We ran r²SCAN on a (20-1)-oriented CuBeGaSe3 surface [No. 8] and found that its surface energy is 0.56 J/m2.
We ran DD-RSH-CAM on CaSc2S4 [No. 62] and found that its calculated excess of the least direct gap over the band gap by DD-RSH-CAM is 0.00 eV.
We ran r²SCAN on MgMo2O4 [No. 119] and found that its bulk modulus is 160 GPa.
When BiTiNbO6 [Pna21] is calculated with r²SCAN, the electronic permittivity by r2SCAN is 6.56.